{"compound": "Y(OH)F2·H2O", "space_group": "Pbcm", "method": "DD-r2SCANH with spin-orbit coupling", "bandgap difference (lowest direct − fundamental, DD-r2SCANH) [eV]": 0.00}
{"compound": "RbKBa2F6", "space_group": "P21/m", "method": "r2SCAN", "formation energy [eV per atom]": -3.6}